According to r2SCAN, a (1 1 0) slab of cubic Ta$_{3}$LaSr$_{2}$O$_{11}$ [Pn$\bar{3}$, #201] has a surface energy γ of 0.92 J/m^2.
According to r2SCAN, a (10$\bar{1}$1) slab of rhombohedral Fe$_{3}$ReV$_{6}$ [R$\bar{3}$m, #166] has a work function Φ of 3.84 eV.
According to r²SCAN+U, tetragonal Cu$_{3}$O$_{4}$ [P4/m, #83] has a formation enthalpy of -0.59 eV/atom.
At the r2SCAN level, monoclinic V$_{2}$NiCuO$_{7}$ [P2$_{1}$/c, #14] shows a bulk modulus of 101 GPa.
At the r2SCAN level, monoclinic V$_{5}$TiN$_{3}$ [Cm, #8] shows a formation enthalpy of -1.16 eV/atom.
According to r2SCAN, orthorhombic Fe$_{2}$GeN$_{3}$ [Cmc2$_{1}$, #36] has a crystal density of 5.53 g/cc, an energy above the lowest-energy combination of other phases of 51 meV per atom, a crystal binding energy relative to isolated atoms of 4.70 eV/atom and a D(E$_{F}$) of 0.14 per eV per atom.
At the r2SCAN level, In3SnO6 [R-3] shows a shear modulus G of 30 GPa and a Young's modulus of 75 GPa.
At the PBEsol level, tetragonal Cd$_{3}$Ni$_{3}$Mg$_{2}$ [P4/mmm, #123] shows a formation enthalpy of -0.05 eV/atom.
At the r2SCAN level, tetragonal Sn$_{4}$Ag$_{8}$La [I4/mcm, #140] shows a net magnetization of 0.00 Bohr magnetons per atom.
According to r²SCAN, for the best-conducting or the mean polarisation, monoclinic CuLi$_{3}$S$_{8}$ [P2$_{1}$/c, #14] (wavelength: 633, thickness: 10) has a lowest plasmon resonance energy (max-conductivity or avg. polarization) of 1.84 eV.
According to r²SCAN+rVV10, harmonic, tetragonal Zn$_{3}$MgSe$_{4}$ [I$\bar{4}$2m, #121] (element: Mg) has a min. optical phonon freq. at Γ (DFT-r2SCAN, neg. if imag.) of 71 1/cm, a highest Γ-point phonon frequency without LO-TO splitting (r2SCAN) of 301 1/cm, a DFT (r2SCAN) frequency of the lowest-lying period-doubling lattice mode (imaginary taken as negative) of 51 1/cm, a r2SCAN imaginary soft-mode frequency (most negative value, 0 if none) of 0 1/cm, an ω$_{max}$ (r2SCAN) of 320 1/cm and a r²SCAN mean phonon frequency of 165 1/cm.
According to r²SCAN+U, hexagonal Ta$_{3}$TiCu$_{3}$O$_{11}$ [P6$_{3}$22, #182] has a shear modulus G of 42 GPa and a Young's modulus of 119 GPa.